Calculated properties

At the G0W0@ωB97X-D3(BJ)//ωB97X-D3(BJ) level, gaseous ZrCpMe3 (name: (cyclopentadienyl)trimethylzirconium) (remark: not checked against measurements) shows a negative of the energy of occupied level 1 relative to vacuum, counted from the highest, degenerate levels grouped of 9.0 eV, a negative of the energy of occupied level 2 relative to vacuum, counted from the highest, degenerate levels grouped of 9.4 eV, a negative of the energy of occupied level 3 relative to vacuum, counted from the highest, degenerate levels grouped of 9.5 eV, a negative of the energy of occupied level 4 relative to vacuum, counted from the highest, degenerate levels grouped of 13.2 eV, a negative of the energy of occupied level 5 relative to vacuum, counted from the highest, degenerate levels grouped of 13.4 eV and a negative of the energy of occupied level 6 relative to vacuum, counted from the highest, degenerate levels grouped of 13.5 eV. According to G0W0@ωB97X-D3(BJ)//ωB97X-D3(BJ), gaseous GaHMeCl (name: chlorohydrido(methyl)gallium) has a negative of the energy of occupied level 1 relative to vacuum, counted from the highest, degenerate levels grouped of 10.7 eV. According to G0W0@ωB97X-D3(BJ)//ωB97X-D3(BJ), gaseous V(SiH3)Cl3 (name: trichloro(silyl)vanadium) (remark: not checked against measurements) has a negative of the energy of occupied level 1 relative to vacuum, counted from the highest, degenerate levels grouped of 9.4 eV, a negative of the energy of occupied level 2 relative to vacuum, counted from the highest, degenerate levels grouped of 9.9 eV, a negative of the energy of occupied level 3 relative to vacuum, counted from the highest, degenerate levels grouped of 10.1 eV, a negative of the energy of occupied level 4 relative to vacuum, counted from the highest, degenerate levels grouped of 11.7 eV, a negative of the energy of occupied level 5 relative to vacuum, counted from the highest, degenerate levels grouped of 12.2 eV and a negative of the energy of occupied level 6 relative to vacuum, counted from the highest, degenerate levels grouped of 12.4 eV. At the G0W0@ωB97X-D3(BJ)//ωB97X-D3(BJ) level, gaseous TiF4(NMe3) (name: tetrafluoro(trimethylamine)titanium) (remark: not checked against measurements) shows a negative of the energy of occupied level 1 relative to vacuum, counted from the highest, degenerate levels grouped of 11.0 eV, a negative of the energy of occupied level 2 relative to vacuum, counted from the highest, degenerate levels grouped of 13.7 eV, a negative of the energy of occupied level 3 relative to vacuum, counted from the highest, degenerate levels grouped of 14.1 eV, a negative of the energy of occupied level 4 relative to vacuum, counted from the highest, degenerate levels grouped of 14.1 eV, a negative of the energy of occupied level 5 relative to vacuum, counted from the highest, degenerate levels grouped of 14.6 eV and a negative of the energy of occupied level 6 relative to vacuum, counted from the highest, degenerate levels grouped of 14.6 eV. At the G0W0@ωB97X-D3(BJ)//ωB97X-D3(BJ) level, gaseous TaOCl (name: chlorooxotantalum) (remark: not checked against measurements; a ground state's spin is unsure; spin-contaminated; lacks the spin-orbit correction) shows a negative of the energy of occupied level 1 relative to vacuum, counted from the highest, degenerate levels grouped of 8.2 eV, a negative of the energy of occupied level 2 relative to vacuum, counted from the highest, degenerate levels grouped of 12.0 eV, a negative of the energy of occupied level 3 relative to vacuum, counted from the highest, degenerate levels grouped of 12.6 eV, a negative of the energy of occupied level 4 relative to vacuum, counted from the highest, degenerate levels grouped of 12.8 eV, a negative of the energy of occupied level 5 relative to vacuum, counted from the highest, degenerate levels grouped of 13.3 eV and a negative of the energy of occupied level 6 relative to vacuum, counted from the highest, degenerate levels grouped of 14.0 eV. At the G0W0@ωB97X-D3(BJ)//ωB97X-D3(BJ) level, gaseous (CF3CO)2O (name: trifluoroacetic anhydride) shows a negative of the energy of occupied level 1 relative to vacuum, counted from the highest, degenerate levels grouped of 12.3 eV, a negative of the energy of occupied level 2 relative to vacuum, counted from the highest, degenerate levels grouped of 13.2 eV, a negative of the energy of occupied level 3 relative to vacuum, counted from the highest, degenerate levels grouped of 13.7 eV, a negative of the energy of occupied level 4 relative to vacuum, counted from the highest, degenerate levels grouped of 15.4 eV, a negative of the energy of occupied level 5 relative to vacuum, counted from the highest, degenerate levels grouped of 15.9 eV and a negative of the energy of occupied level 6 relative to vacuum, counted from the highest, degenerate levels grouped of 16.0 eV. At the G0W0@ωB97X-D3(BJ)//ωB97X-D3(BJ) level, gaseous ZrCp2Cl2 (name: dichlorobis(cyclopentadienyl)zirconium) (remark: not checked against measurements) shows a negative of the energy of occupied level 1 relative to vacuum, counted from the highest, degenerate levels grouped of 8.8 eV, a negative of the energy of occupied level 2 relative to vacuum, counted from the highest, degenerate levels grouped of 9.3 eV, a negative of the energy of occupied level 3 relative to vacuum, counted from the highest, degenerate levels grouped of 10.0 eV, a negative of the energy of occupied level 4 relative to vacuum, counted from the highest, degenerate levels grouped of 10.6 eV, a negative of the energy of occupied level 5 relative to vacuum, counted from the highest, degenerate levels grouped of 11.2 eV and a negative of the energy of occupied level 6 relative to vacuum, counted from the highest, degenerate levels grouped of 11.5 eV. At the G0W0@ωB97X-D3(BJ)//ωB97X-D3(BJ) level, gaseous GeF2Br (name: bromodifluorogermyl radical) (remark: not checked against measurements) shows a negative of the energy of occupied level 1 relative to vacuum, counted from the highest, degenerate levels grouped of 10.5 eV, a negative of the energy of occupied level 2 relative to vacuum, counted from the highest, degenerate levels grouped of 11.9 eV, a negative of the energy of occupied level 3 relative to vacuum, counted from the highest, degenerate levels grouped of 12.1 eV, a negative of the energy of occupied level 4 relative to vacuum, counted from the highest, degenerate levels grouped of 13.8 eV, a negative of the energy of occupied level 5 relative to vacuum, counted from the highest, degenerate levels grouped of 14.5 eV and a negative of the energy of occupied level 6 relative to vacuum, counted from the highest, degenerate levels grouped of 15.1 eV. At the G0W0@ωB97X-D3(BJ)//ωB97X-D3(BJ) level, gaseous RhCl4 (name: rhodium tetrachloride) (remark: not checked against measurements) shows a negative of the energy of occupied level 1 relative to vacuum, counted from the highest, degenerate levels grouped of 10.5 eV, a negative of the energy of occupied level 2 relative to vacuum, counted from the highest, degenerate levels grouped of 10.8 eV, a negative of the energy of occupied level 3 relative to vacuum, counted from the highest, degenerate levels grouped of 11.0 eV, a negative of the energy of occupied level 4 relative to vacuum, counted from the highest, degenerate levels grouped of 11.7 eV, a negative of the energy of occupied level 5 relative to vacuum, counted from the highest, degenerate levels grouped of 11.9 eV and a negative of the energy of occupied level 6 relative to vacuum, counted from the highest, degenerate levels grouped of 12.4 eV. According to G0W0@ωB97X-D3(BJ)//ωB97X-D3(BJ), gaseous HfF2(NH3) (name: amminedifluorohafnium) (remark: not checked against measurements; the spin-orbit correction may lower a closed shell slightly too much) has a negative of the energy of occupied level 1 relative to vacuum, counted from the highest, degenerate levels grouped of 6.2 eV, a negative of the energy of occupied level 2 relative to vacuum, counted from the highest, degenerate levels grouped of 13.7 eV, a negative of the energy of occupied level 3 relative to vacuum, counted from the highest, degenerate levels grouped of 14.0 eV, a negative of the energy of occupied level 4 relative to vacuum, counted from the highest, degenerate levels grouped of 14.5 eV, a negative of the energy of occupied level 5 relative to vacuum, counted from the highest, degenerate levels grouped of 15.1 eV and a negative of the energy of occupied level 6 relative to vacuum, counted from the highest, degenerate levels grouped of 15.4 eV. At the G0W0@ωB97X-D3(BJ)//ωB97X-D3(BJ) level, gaseous FeI2(CO)2 (name: dicarbonyldiiodoiron) (remark: not checked against measurements; a ground state's spin is unsure) shows a negative of the energy of occupied level 1 relative to vacuum, counted from the highest, degenerate levels grouped of 9.2 eV, a negative of the energy of occupied level 2 relative to vacuum, counted from the highest, degenerate levels grouped of 9.3 eV, a negative of the energy of occupied level 3 relative to vacuum, counted from the highest, degenerate levels grouped of 9.4 eV, a negative of the energy of occupied level 4 relative to vacuum, counted from the highest, degenerate levels grouped of 9.5 eV, a negative of the energy of occupied level 5 relative to vacuum, counted from the highest, degenerate levels grouped of 9.5 eV and a negative of the energy of occupied level 6 relative to vacuum, counted from the highest, degenerate levels grouped of 9.5 eV. At the G0W0@ωB97X-D3(BJ)//ωB97X-D3(BJ) level, gaseous SbBr3 (name: antimony tribromide) shows a negative of the energy of occupied level 1 relative to vacuum, counted from the highest, degenerate levels grouped of 10.0 eV.